According to r2SCAN+SOC, holes in CaH2P2O7 [C2/c] (remark: The holes are so heavy that they may hop rather than move in bands, which the calculation assumes) has a S (600 K, doping 1e+18 cm⁻³) of 824 uV/K, a S (600 K, doping 1e+19 cm⁻³) of 626 uV/K, a S (600 K, doping 1e+20 cm⁻³) of 427 uV/K and a S (600 K, doping 1e+21 cm⁻³) of 229 uV/K. At the r2SCAN+SOC level, holes in ScCu$_4$In intermetallic [F$\bar{4}$3m, No. 216] (remark: The undoped crystal's own electrons and holes change the coefficient by 10 μV/K or more up to 10²¹ per cm³ at 300 K, up to 10²¹ at 600 K and up to 10²¹ at 900 K, and the second set's often at heavier doping and lower temperature too. Those values hang on the overlap, and on giving electrons and holes the same relaxation time. r2SCAN can close a real gap. HSE06 gives these bands no gap) shows a S (600 K, doping 1e+18 cm⁻³) of 21 uV/K, a S (600 K, doping 1e+19 cm⁻³) of 23 uV/K, a S (600 K, doping 1e+20 cm⁻³) of 35 uV/K and a S (600 K, doping 1e+21 cm⁻³) of 81 uV/K. According to r2SCAN+SOC, holes in barium strontium silicide (Ba$_3$SrSi$_2$) [Pmc2$_1$, No. 26] (remark: The undoped crystal's own electrons and holes change the coefficient by 10 μV/K or more up to 10¹⁹ per cm³ at 600 K and up to 10²⁰ at 900 K, and the second set's often at heavier doping and lower temperature too. Those values, of which some even have their sign reversed, hang on the gap, and on giving electrons and holes the same relaxation time. r2SCAN usually makes a gap too narrow. HSE06 gives these bands a gap of 0.60 eV) has a S (600 K, doping 1e+18 cm⁻³) of 107 uV/K, a S (600 K, doping 1e+19 cm⁻³) of 405 uV/K, a S (600 K, doping 1e+20 cm⁻³) of 244 uV/K and a S (600 K, doping 1e+21 cm⁻³) of 112 uV/K. According to r2SCAN+SOC, electrons in YSbS$_3$ [P2$_1$/m, No. 11] (remark: The undoped crystal's own electrons and holes change the coefficient by 10 μV/K or more up to 10¹⁸ per cm³ at 900 K, and the second set's often at heavier doping and lower temperature too. Those values hang on the gap, and on giving electrons and holes the same relaxation time. r2SCAN usually makes a gap too narrow. HSE06 gives these bands a gap of 1.36 eV) has a S (600 K, doping 1e+18 cm⁻³) of -647 uV/K, a S (600 K, doping 1e+19 cm⁻³) of -448 uV/K, a S (600 K, doping 1e+20 cm⁻³) of -250 uV/K and a S (600 K, doping 1e+21 cm⁻³) of -58 uV/K.